{"compound": "hexagonal ZrWIr6", "space_group": "No. 187", "method": "r2SCAN+D3(BJ)", "E_f [eV atom⁻¹]": -0.59}
{"compound": "tetragonal Sr4Sb2O", "space_group": "No. 107", "system": "+2.4% biaxial strain in the (001) plane, other dimensions held", "method": "r²SCAN", "computed Eg^dir [eV]": 1.554}
{"compound": "InGaPBi", "space_group": "P3m1", "method": "WC", "C44 [GPa]": 18.62, "νH": 0.301, "polycrystalline P-wave velocity [km/s]": 3.680, "speed of sound (shear waves, polycrystal) [km/s]": 1.963, "Debye temperature from elastic wave velocities [K]": 213.1}
{"compound": "rhombohedral Mg2Hg2ZnS5", "space_group": "No. 160", "system": "-2.25% biaxial strain in the (11-20) plane", "method": "MACE-MPA-0 (machine-learned potential)", "lowest optical-branch frequency at the BZ center (negative for an imaginary mode) [cm-1]": 20.39}
{"compound": "hexagonal HfZnIn", "space_group": "No. 194", "method": "GGA-PBEsol", "C33 [GPa]": 189.0, "C44 [GPa]": 82.04, "direction-averaged Drude plasma frequency [eV]": 3.810, "basal-plane Drude plasma energy ħω_p [eV]": 2.647, "Drude plasma energy ħω_p along the c axis [eV]": 5.435, "directionally averaged resistivity–mean free path product [10⁻¹⁶ Ω m²]": 20.63}
{"compound": "rhombohedral Ba2IrNi", "space_group": "No. 160", "method": "r2SCAN+rVV10", "cell volume per atom [Å³ per atom]": 33.0}
{"compound": "orthorhombic GaAl2As3", "space_group": "No. 21", "system": "on the lattice of GaAl2P3", "method": "HSE", "computed Eg^dir [eV]": 1.935}
{"compound": "orthorhombic Na2PdS2", "space_group": "No. 36", "method": "GGA-PBEsol", "E_f [eV atom⁻¹]": -0.87}
{"compound": "orthorhombic SiGe2", "space_group": "No. 20", "method": "r²SCAN", "ε(0)": 22.8}
{"compound": "monoclinic Lu2Ga2P2SbAs", "space_group": "No. 3", "system": "on the lattice of In2Ga2P2SbAs", "method": "r²SCAN", "mean nearest-neighbor separation [angstrom]": 2.467, "average Lu-site bond length (4 nearest neighbors) [angstrom]": 2.667}
{"compound": "rhombohedral Mg2AgZn3", "space_group": "No. 166", "method": "HSE", "cell volume per atom [Å³ per atom]": 17.2}
{"compound": "sphalerite ZnTe", "system": "-1.2% uniaxial strain along [001]", "method": "HSE", "computed VBM–CBM gap [eV]": 2.21, "observed": "unstrained ZnTe (zinc blende, F-43m): band gap = 2.25 eV"}
{"compound": "monoclinic BiTeS", "space_group": "No. 12", "method": "GGA-PBEsol", "lowest optical-branch frequency at the BZ center (negative for an imaginary mode) [cm-1]": 27.71}
{"compound": "RbK2ReO4", "space_group": "I-4", "system": "at 10 GPa", "method": "HSE", "computed Eg^dir [eV]": 3.759}
{"compound": "tetragonal Ga7PSb6", "space_group": "No. 119", "method": "HSE", "cell volume per atom [Å³ per atom]": 27.6}
{"compound": "cubic Sc3GaO", "space_group": "No. 221", "method": "HSE", "DOS within ~0.2 eV of EF [states/eV per atom]": 0.442}
{"compound": "MgZn3O4", "space_group": "Cmmm", "system": "-0.8% uniaxial strain along [100]", "method": "r²SCAN", "E_strained − E_unstrained [meV atom⁻¹]": 0.424, "stress along the uniaxial loading direction (positive for tension) [GPa]": -1.790}
{"compound": "tetragonal AuHg2AlS4", "space_group": "No. 121", "system": "on the lattice of AgHg2AlS4", "method": "SOGGA11-X", "remark": "doubtful", "computed Eg^dir [eV]": 2.749}
{"compound": "Fe2Co", "space_group": "Fd-3m", "system": "on the lattice of Fe2Pd", "method": "optB86b-vdW", "computed VBM–CBM gap [eV]": 0.00}
{"compound": "cubic Ti3Rh", "space_group": "No. 221", "method": "TASK", "computed VBM–CBM gap [eV]": 0.00}
{"compound": "tetragonal AuCuIn4", "space_group": "No. 123", "system": "+0.5% biaxial strain in the (110) plane", "method": "r²SCAN", "strain perpendicular to the (110) plane [%]": -0.549}
{"compound": "tetragonal K2NaOI", "space_group": "No. 123", "method": "TASK", "CBM effective mass [m₀]": 0.47}
{"compound": "orthorhombic Y2S2Se", "space_group": "No. 71", "method": "PET-OMAD-S (machine-learned potential)", "remark": "without LO-TO splitting", "highest optical phonon frequency at Γ [cm-1]": 302}
{"compound": "tetragonal Co2WAl", "space_group": "No. 123", "method": "DFT-LDA", "remark": "without LO-TO splitting", "highest optical phonon frequency at Γ [cm-1]": 368}
{"compound": "monoclinic Tl3TeBr", "space_group": "No. 12", "system": "-3% biaxial strain in the (100) plane", "method": "GGA-PBEsol", "lowest optical-branch frequency at the BZ center (negative for an imaginary mode) [cm-1]": 14.76}
{"compound": "monoclinic Ba2MgIn3", "space_group": "No. 8", "method": "rev-vdW-DF2", "remark": "doubtful: the cell isn't fully relaxed", "DOS within ~0.2 eV of EF [states/eV per atom]": 0.528}
{"compound": "orthorhombic YNi4Ge", "space_group": "No. 65", "method": "PET-OMat-S (machine-learned potential)", "remark": "without LO-TO splitting", "highest optical phonon frequency at Γ [cm-1]": 306}
{"compound": "trigonal BaMgHg2Al2", "space_group": "No. 164", "method": "GGA-PBEsol", "DOS within ~0.2 eV of EF [states/eV per atom]": 0.433, "Voigt–Reuss–Hill shear modulus [GPa]": 23.57, "Young's modulus E in the Hill approximation [GPa]": 61.32, "C11 [GPa]": 105.7, "C12 [GPa]": 43.47, "C13 [GPa]": 25.41}
{"compound": "hexagonal Zr6Ge2Al", "space_group": "No. 189", "method": "r²SCAN", "cell volume per atom [Å³ per atom]": 20.7}
{"compound": "t-LaNbO4", "system": "+1.5% uniaxial strain along [001]", "method": "SOGGA", "E_strained − E_unstrained [meV atom⁻¹]": 1.054, "stress along the uniaxial loading direction (positive for tension) [GPa]": 1.893}
{"compound": "TiNbCr4", "space_group": "F-43m", "method": "SevenNet-0 (machine-learned potential)", "cell volume per atom [Å³ per atom]": 13.8}
{"compound": "monoclinic In2Ga2P2SbAs", "space_group": "No. 3", "method": "GGA-PBEsol", "lowest optical-branch frequency at the BZ center (negative for an imaginary mode) [cm-1]": 51.60}